Computed values

gaseous FeCpEt(CO), name: carbonyl(cyclopentadienyl)(ethyl)iron by binary-encounter-Bethe (BEB) theory on G0W0 levels//ωB97X-D3(BJ) (remark: not checked against measurements; a ground state's spin is unsure) → total EI cross section (8 eV) 0.125 Å², total EI cross section (10 eV) 0.900 Å², total EI cross section (12 eV) 1.96 Å², total EI cross section (15 eV) 4.10 Å², total EI cross section (20 eV) 9.07 Å², total EI cross section (30 eV) 16.7 Å²
gaseous Sn(vinyl)3, name: trivinyltin by binary-encounter-Bethe (BEB) theory on G0W0 levels//ωB97X-D3(BJ) (remark: not checked against measurements) → total EI cross section (8 eV) 0.0881 Å², total EI cross section (10 eV) 0.462 Å², total EI cross section (12 eV) 1.95 Å², total EI cross section (15 eV) 4.54 Å², total EI cross section (20 eV) 9.19 Å², total EI cross section (30 eV) 15.6 Å²